Simulation summary

- MgBiSeS [R3m]: HSE06 hybrid DFT theoretical VBM–CBM gap 0.00 eV
- Cd4MgSe5 [I-4]: r2SCANh theoretical VBM–CBM gap 1.97 eV
- K2SnSeTe [P21/m]: r2SCANh theoretical VBM–CBM gap 1.43 eV
- hexagonal dichromium nitride, +2% uniaxial strain along [1-100]: WC theoretical VBM–CBM gap 0.00 eV [expt.: unstrained Cr2N (P-31m): band gap 0 eV (metallic, no gap)]